{"formula": "Al4P3As", "sg": "R3m", "xc": "r2SCAN+D4", "electron effective mass [m_0]": 0.33}